{"compound": "HfVO4", "space_group": "P21", "system": "+1% biaxial strain in the (010) plane", "method": "DFT (PBE)", "longest distance from V to its first shell of neighbours [Å]": 2.154, "strain normal to the (010) plane [%]": -1.020}